Simulation summary

Within r²SCAN, an As dangling bond (backed by one As, one Ga and one In) near the interface of Al2O3 on As-terminated In0.5Ga0.5As(001) (1.4 Å into the In0.5Ga0.5As from interface 2, the lower As-terminated (001) face of In0.5Ga0.5As against Al2O3, total charge 0, reaction: among the atoms of As-H + HF, a step that breaks As-H, As-H and Al-F and forms As-F and H-H) (remark: one path at one site in one model; a more direct path may be much lower; more than one step, with one saddle converged; not checked against measurements) is found to have an energy at the top of the reaction barrier, taking the isolated uncharged passivated site plus HF in vacuum as zero of 0.47 eV.